Calculated properties

F11Os2Sr [I4/mcm, tetragonal] was studied in DFT-r2SCAN, where its n(Os 5d) per atom summed over filled states equals 5.2, its mean energy of the filled osmium 5d states measured from the valence band edge equals -5.04 eV, its n(F 2p) per atom summed over filled states equals 5.5 and its mean energy of the filled fluorine 2p states measured from the valence band edge equals -5.74 eV. Within r2SCAN+U, As4Ca3Cr3O16 [P21/c, monoclinic] is found to have a n(Cr 3d) per atom summed over filled states of 4.4, a mean energy of the filled chromium 3d states measured from the valence band edge of -1.67 eV, a n(As 4s) per atom summed over filled states of 0.5, a mean energy of the filled arsenic 4s states measured from the valence band edge of -10.54 eV, a n(As 4p) per atom summed over filled states of 1.2 and a mean energy of the filled arsenic 4p states measured from the valence band edge of -6.97 eV. CrMnNa2Te4 [P2/m, monoclinic] was studied in r2SCAN+rVV10, where its n(Mn 3d) per atom summed over filled states equals 5.4, its normalized first moment of the occupied Mn 3d projected density of states about EF equals -3.54 eV, its n(Cr 3d) per atom summed over filled states equals 4.8, its normalized first moment of the occupied Cr 3d projected density of states about EF equals -2.37 eV, its n(Te 5s) per atom summed over filled states equals 1.8 and its normalized first moment of the occupied Te 5s projected density of states about EF equals -11.10 eV. Br6In5Tl [C2/m, monoclinic] was studied in r2SCAN+rVV10, where its n(Br 4p) per atom summed over filled states equals 5.3 and its mean energy of the filled bromine 4p states measured from the valence band edge equals -3.20 eV. Within r2SCAN+U, K2MnO7P2 [P21/c, monoclinic] is found to have a n(K 3p) per atom summed over filled states of 6.0, a mean energy of the filled potassium 3p states measured from the valence band edge of -12.14 eV, a n(Mn 3d) per atom summed over filled states of 5.1, a mean energy of the filled manganese 3d states measured from the valence band edge of -1.61 eV, a n(P 3p) per atom summed over filled states of 1.1 and a mean energy of the filled phosphorus 3p states measured from the valence band edge of -5.78 eV. Within DFT-r2SCAN, FeNbSi [Pnma, orthorhombic] is found to have a n(Nb 4d) per atom summed over filled states of 4.5, a normalized first moment of the occupied Nb 4d projected density of states about EF of -2.75 eV, a n(Fe 3d) per atom summed over filled states of 6.8, a normalized first moment of the occupied Fe 3d projected density of states about EF of -2.81 eV, a n(Si 3p) per atom summed over filled states of 3.0 and a normalized first moment of the occupied Si 3p projected density of states about EF of -3.96 eV. Within DFT-r2SCAN, AgO8Se2Zn [C2/m, monoclinic] is found to have a n(Ag 4d) per atom summed over filled states of 9.4, a mean energy of the filled silver 4d states measured from the valence band edge of -2.66 eV, a n(Zn 3d) per atom summed over filled states of 9.9, a mean energy of the filled zinc 3d states measured from the valence band edge of -4.36 eV, a n(Se 4p) per atom summed over filled states of 1.4 and a mean energy of the filled selenium 4p states measured from the valence band edge of -6.09 eV. Al5Ni2 [C2/c, monoclinic] was studied in DFT-r2SCAN, where its n(Ni 3d) per atom summed over filled states equals 8.9, its normalized first moment of the occupied Ni 3d projected density of states about EF equals -2.89 eV, its n(Al 3p) per atom summed over filled states equals 2.2 and its normalized first moment of the occupied Al 3p projected density of states about EF equals -4.37 eV. Within DFT-r2SCAN, NScSnTi [P63mc, hexagonal] is found to have a n(Sn 5p) per atom summed over filled states of 2.9, a normalized first moment of the occupied Sn 5p projected density of states about EF of -3.52 eV, a n(N 2p) per atom summed over filled states of 4.2 and a normalized first moment of the occupied N 2p projected density of states about EF of -5.09 eV. Pd5Pt4V [C2/m, monoclinic] was studied in DFT-r2SCAN, where its n(V 3d) per atom summed over filled states equals 3.7, its normalized first moment of the occupied V 3d projected density of states about EF equals -2.28 eV, its n(Pd 4d) per atom summed over filled states equals 9.3, its normalized first moment of the occupied Pd 4d projected density of states about EF equals -2.69 eV, its n(Pt 5d) per atom summed over filled states equals 8.9 and its normalized first moment of the occupied Pt 5d projected density of states about EF equals -3.50 eV. Within r2SCAN+U, CrO6Y3 [R-3, rhombohedral] is found to have a n(Y 4d) per atom summed over filled states of 1.2, a mean energy of the filled yttrium 4d states measured from the valence band edge of -3.20 eV, a n(Cr 3d) per atom summed over filled states of 4.1, a mean energy of the filled chromium 3d states measured from the valence band edge of -1.98 eV, a n(O 2p) per atom summed over filled states of 5.0 and a mean energy of the filled oxygen 2p states measured from the valence band edge of -2.70 eV. Within DFT-r2SCAN, HfZrTiNi4As4 [Pm] is found to have a n(Ni 3d) per atom summed over filled states of 8.9, a normalized first moment of the occupied Ni 3d projected density of states about EF of -2.33 eV, a n(As 4s) per atom summed over filled states of 1.5, a normalized first moment of the occupied As 4s projected density of states about EF of -12.33 eV, a n(As 4p) per atom summed over filled states of 3.8 and a normalized first moment of the occupied As 4p projected density of states about EF of -4.53 eV. EuRbS4Si [P212121, orthorhombic] was studied in r2SCAN+rVV10, where its n(Rb 4p) per atom summed over filled states equals 6.0, its normalized first moment of the occupied Rb 4p projected density of states about EF equals -10.03 eV, its n(Eu 5d) per atom summed over filled states equals 1.7, its n(Eu 4f) per atom summed over filled states equals 6.4, its normalized first moment of the occupied Eu 4f projected density of states about EF equals -1.04 eV and its n(Si 3p) per atom summed over filled states equals 2.2. As3Ca2Rh4Sb [P-4m2, tetragonal] was studied in DFT-r2SCAN, where its n(As 4s) per atom summed over filled states equals 1.7, its normalized first moment of the occupied As 4s projected density of states about EF equals -12.01 eV, its n(As 4p) per atom summed over filled states equals 3.7 and its normalized first moment of the occupied As 4p projected density of states about EF equals -4.39 eV. Within r2SCAN+rVV10, Ba(OH)Br·2H2O [P4/nmm, tetragonal] is found to have a n(Ba 5p) per atom summed over filled states of 6.0, a mean energy of the filled barium 5p states measured from the valence band edge of -10.35 eV, a n(O 2p) per atom summed over filled states of 5.1, a mean energy of the filled oxygen 2p states measured from the valence band edge of -2.67 eV, a n(H 1s) per atom summed over filled states of 0.4 and a mean energy of the filled hydrogen 1s states measured from the valence band edge of -5.99 eV. CuGe4Ho2O12 [P-1, triclinic] was studied in r2SCAN+U, where its n(Ho 5d) per atom summed over filled states equals 1.1, its mean energy of the filled holmium 5d states measured from the valence band edge equals -2.84 eV, its n(Cu 3d) per atom summed over filled states equals 9.2, its mean energy of the filled copper 3d states measured from the valence band edge equals -3.01 eV, its n(Ge 4s) per atom summed over filled states equals 0.5 and its mean energy of the filled germanium 4s states measured from the valence band edge equals -7.39 eV.